Calculated properties

formula  system  method  remark  result
Ir(111) (clean surface)  ordered monolayer of the phosphonic acid C6H7O3P (R-PO(OH)2 → RPO3* + H2, R = phenyl), 5.24 molecules/nm², 2 per cell  rev-vdW-DF2  -  mean number of bonds to the surface 3 per molecule; mean bond length from the molecule's O to the surface's Ir 2.05 Å
Al(111) (clean surface)  ordered monolayer of the phosphonic acid C12H11O3P (R-PO(OH)2 → RPO3H* + ½ H2, R = biphenyl-4-yl), 4.15 molecules/nm², 2 per cell  rev-vdW-DF2  a proton has passed between the heads, so the equation gives their average form  mean number of bonds to the surface 2 per molecule; mean bond length from the molecule's O to the surface's Al 1.93 Å
bare ZrN(100) surface  ordered monolayer of the amine C6H7N (R-NH2 → RNH2*, R = phenyl), 3.82 molecules/nm², 2 per cell  rev-vdW-DF2  -  mean number of bonds to the surface 1.5 per molecule; mean bond length from the molecule's N to the surface's Zr 2.48 Å; bond length from the molecule's C to the surface's Zr 3.04 Å
bare wurtzite ZnO(10-10)  ordered monolayer of the carboxylic acid C7H6O2 (R-COOH → RCOO* + H*, R = phenyl, H* on a surface anion), 3.98 molecules per nm², 2 per cell  rev-vdW-DF2  -  mean number of bonds to the surface 1.5 per molecule; mean bond length from the molecule's O to the surface's Zn 1.97 Å